{"formula": "Fe3Ni6GeSi2", "sg": "P-3m1", "xc": "MACE-MPA-0 (machine-learned potential)", "average volume per atom [Å3/atom]": 11.7}
{"formula": "orthorhombic AgTa₂", "sg": "Cmmm", "xc": "DFT-PBE", "average volume per atom [Å3/atom]": 18.0}
{"formula": "ZnCdPb2O4", "sg": "P4mm", "xc": "r2SCAN+rVV10", "average volume per atom [Å3/atom]": 15.9}
{"formula": "tetragonal ordered Cd₀.₂₅Hg₀.₂₅Zn₀.₅Te", "sg": "I4̄", "case": "+1.5% [110] uniaxial strain", "xc": "PET-OMat-S (machine-learned potential)", "average volume per atom [Å3/atom]": 33.1}
{"formula": "trigonal Ga₂Al₃YN₆", "sg": "P3m1", "xc": "DFT-r2SCAN", "average volume per atom [Å3/atom]": 9.7}
{"formula": "Sn3GeO8", "sg": "C2/m", "xc": "DFT-PBE", "average volume per atom [Å3/atom]": 11.9}
{"formula": "tetragonal Ni₉PtFe₂", "sg": "P4/mmm", "case": "-2% [100] uniaxial strain", "xc": "DFT-PBE", "average volume per atom [Å3/atom]": 11.4}
{"formula": "orthorhombic VCoSe₄", "sg": "Cmmm", "case": "pressurized to 5 GPa", "xc": "BLYP", "average volume per atom [Å3/atom]": 20.2}
{"formula": "hexagonal Cu₃O₂Se", "sg": "P6̄m2", "xc": "DFT-PBEsol", "average volume per atom [Å3/atom]": 13.4}
{"formula": "spinel TiCrCuS₄", "sg": "Imma", "case": "-0.5% (100) biaxial strain", "xc": "DFT-r2SCAN", "average volume per atom [Å3/atom]": 17.4}
{"formula": "orthorhombic B₄N₃P", "sg": "Pmm2", "case": "+2.4% [010] uniaxial strain", "xc": "GFN1-xTB (tight binding)", "average volume per atom [Å3/atom]": 7.4}
{"formula": "trigonal AlGaInN₃", "sg": "P3m1", "xc": "DFT-PBE", "average volume per atom [Å3/atom]": 12.8}
{"formula": "CsTlAs2F12", "sg": "P-1", "xc": "PET-MAD-S 1.6 (machine-learned potential)", "average volume per atom [Å3/atom]": 16.1}
{"formula": "ZrPtSe4", "sg": "C2/m", "xc": "r2SCAN+rVV10", "average volume per atom [Å3/atom]": 24.0}
{"formula": "rhombohedral ordered AlP₀.₇₅As₀.₂₅", "sg": "R3m", "case": "-1% [112̄0] uniaxial strain", "xc": "DFT-PBEsol", "average volume per atom [Å3/atom]": 21.0}
{"formula": "tetragonal ZnPdPt₃Co₃", "sg": "P4mm", "xc": "MACE-MPA-0 (machine-learned potential)", "average volume per atom [Å3/atom]": 13.7}